Q: What does r2SCAN+rVV10//rev-vdW-DF2 give for the reaction Ir(CH2CHCHCH2)(Cp)* → Ir(cyclo[CCHCHCHCH])(CH2CHCHCH2)* + H* on Ir(111) precovered with 1.9 (Cp) per nm² (1.61 nm² cell) (remark: the same calculation in rev-vdW-DF2 missed its lab check on clean surfaces' barriers; the layer has a lower arrangement that the search missed)?
A: The activation energy from the adsorbed reactant is 0.24 eV.

Task: estimate the r2SCAN+rVV10//rev-vdW-DF2 result for the reaction MoHCp(CO)3* → MoCp(CO)3* + H* on Mo(110) precovered with 11.4 O per nm² (slab cell with a surface area of 1.75 nm²) (remark: the same calculation in rev-vdW-DF2 missed its lab check on clean surfaces' barriers; a bond is so stretched that an adsorbate may be little more than its pieces; it may split as it lands; the layer has a lower arrangement that the search missed).
Answer: activation energy from the adsorbed reactant 0.64 eV

Q: What does RPBE//rev-vdW-DF2 give for Rh(CH2CHCH2)(CO)2* → Rh(CH2CHCH2)(CO)* + CO* on Rh(111) precovered with 9.9 H atoms/nm² (slab cell with a surface area of 1.01 nm²)?
A: The activation energy from the adsorbed reactant is 0.13 eV, the energy of the activated complex relative to the reactant in the gas phase is -1.18 eV and the difference in gas-referenced transition-state energy between the covered and clean surfaces (covered − clean) is 0.23 eV.

Task: estimate the rev-vdW-DF2 result for the reaction chd* → cyclo[CH2CHCHCHCHCH]* + H* on Ru(0001) precovered with 2.9 tmm per nm² (1.02 nm² cell, chd: 1,3-cyclohexadiene, tmm: trimethylenemethane) (remark: this method missed its lab check on clean surfaces' barriers).
Answer: activation energy from the adsorbed reactant 0.82 eV and energy of the activated complex relative to the reactant in the gas phase 0.42 eV